{"formula": "orthorhombic intermetallic Mg8AuAl2 (001) surface", "sg": "Immm", "case": "21.4 Å thick layer", "xc": "HSE06 hybrid DFT", "calculated band gap [eV]": 0.00}
{"formula": "monoclinic intermetallic Nb2W3Mo6 (110) surface", "sg": "C2/m", "case": "8.8 Å thick layer", "xc": "DFT (PBEsol)", "work function [eV]": 4.40}
{"formula": "intermetallic RuIr2Co2", "case": "(0001) thin film, ~10 Å thick, indexed on the ordered crystal's axes, outermost Ir replaced by Ag", "xc": "optB86b-vdW", "net moment [μB/atom]": 0.46}
{"formula": "C15 NbCo2", "sg": "Fd-3m", "xc": "r2SCAN-L", "density of states within about 0.4 eV of the Fermi level [states/eV per atom]": 1.534}
{"formula": "PdNi5Se8", "sg": "I-4m2", "case": "neutral Pd-on-Se antisite (next to 4 Ni), 28-atom cell", "xc": "r2SCAN meta-GGA", "density of states within about 0.4 eV of the Fermi level [states/eV per atom]": 0.525}
{"formula": "Mo2CoRh3Cu2", "sg": "C222", "xc": "DFT-LDA", "density of states within about 0.4 eV of the Fermi level [states/eV per atom]": 0.708}
{"formula": "cubic intermetallic TiPtCuAl (110) surface", "sg": "F-43m", "case": "6.5 Å thick layer", "xc": "mTASK", "density of states within about 0.2 eV of the Fermi level [states/eV per atom]": 0.524}
{"formula": "NiS6F2", "sg": "P-1", "xc": "rev-vdW-DF2", "energy of formation [eV/atom]": -0.59}
{"formula": "tetragonal potassium titanium tin oxide K2TiSnO6", "sg": "P4mm", "xc": "HSE06 hybrid DFT", "density of states within about 0.4 eV of the Fermi level [states/eV per atom]": 0.105, "spin polarisation near the Fermi level [%]": -80.14, "largest spin moment on one atom [μB]": 0.551}
{"formula": "rhombohedral rhodium indium lead sulfide Rh3InPbS2", "sg": "R-3m", "case": "neutral antisite rhodium on the sulfur sublattice (RhS), 28-atom host supercell", "xc": "r2SCAN meta-GGA", "density of states within about 0.4 eV of the Fermi level [states/eV per atom]": 0.382}
{"formula": "monoclinic mercury zinc telluride Hg2Zn3Te5 (010) surface", "sg": "Cm", "case": "8.8 Å thick layer", "xc": "DFT-LDA", "calculated band gap [eV]": 1.26}
{"formula": "tetragonal intermetallic La9ScSn2", "sg": "P4/mmm", "case": "indium-on-tin substitution (InSn), 1 in every 4 substituted", "xc": "r2SCAN meta-GGA", "density of states within about 0.4 eV of the Fermi level [states/eV per atom]": 1.270}
{"formula": "rhombohedral intermetallic MnFeNi2", "sg": "R3m", "xc": "r2SCAN meta-GGA", "remark": "doubtful", "bulk modulus [GPa]": 165}
{"formula": "monoclinic Zr2TiGeO8", "sg": "P2", "case": "bismuth-on-germanium substitution (BiGe), 1 in every 4 substituted", "xc": "DFT (PBEsol)", "substitution energy [eV]": 2.70}
{"formula": "Ti5Pt4Pd", "sg": "P4/mmm", "case": "(110) surface, 3.9 Å film", "xc": "DFT (PBEsol)", "density of states within about 0.2 eV of the Fermi level [states/eV per atom]": 1.733}
{"formula": "tetragonal intermetallic Hf5RuRh4 (110) surface", "sg": "P4/mmm", "case": "7.0 Å thick layer", "xc": "HSE06 hybrid DFT", "calculated band gap [eV]": 0.00}